Compound & System & Theory & Remark & Result \\
\hline
In-Zn-O in the amorphous phase (In:Zn at. ratio 1:5) & O atom (bonded to 1 In and 3 Zn at 1.93 to 2.15 Å), defect-free, quenched sample 3 & r2SCAN with semicore states & such values missed their lab check; a learned potential made the glass & quadrupole coupling C_Q of ¹⁷O 1.51 MHz \\
In-Ga-O in the amorphous phase (In:Ga at. ratio 1:5) & O atom (bonded to 3 Ga; to 4 Ga without the defect; 3.03 Å from the defect) at an O vacancy (charge +2; the missing O was bonded to 3 Ga; nearest metals Ga at 2.1 Å, Ga at 2.5 Å, Ga at 2.8 Å, Ga at 3.1 Å and Ga at 3.2 Å) & r2SCAN meta-GGA & not checked against measurements; a learned potential made the glass; without the cell's charged background, about 0.2 eV higher per unit of positive charge; with the core hole its sign may differ & initial-state O 1s binding-energy shift (relative to its element's mean in the defect-free film) 0.15 eV; initial-state O 1s binding-energy shift (relative to the same atom without the defect) -0.09 eV \\
amorphous In-Ga-Zn oxide (In:Ga:Zn = 1:4:1) & O atom (bonded to 3 Ga; 3.49 Å from the defect) at interstitial H (charge -1; as a hydroxyl; nearest metals Ga at 2.5 Å, Ga at 2.7 Å, In at 2.7 Å, In at 2.7 Å and Zn at 2.8 Å) & HSE06 on r2SCAN geometries & such values missed their lab check; a learned potential made the glass; metals trap two of the electrons, and in HSE06 such forms are almost never as stable as charge +1; includes a lasting rearrangement of the glass & quadrupole coupling C_Q of ¹⁷O 6.06 MHz \\
Si(100)-(2×1), with one F on each dimer atom & surface Si atom (bonded to F and 2 Si, and to F of the adsorbate; 1.5 Å below the adsorbate-free surface's top heavy atom) beside reacted ClF3 (split into Cl (on Si) and 3 × F (on Si)), coverage 0.85 per nm² & r2SCAN ΔSCF on r2SCAN+rVV10 geometries & other products may be lower & core-level Si 2p3/2 binding energy (from the vacuum level of the adsorbate-free surface, calibrated to one measured line) 107.71 eV; core-level Si 2p3/2 binding-energy shift (relative to the substrate's own line) 2.17 eV; initial-state part of the Si 2p3/2 shift (relative to the substrate's own line) 1.22 eV; final-state (screening) part of the Si 2p3/2 shift (relative to the substrate's own line) 0.95 eV \\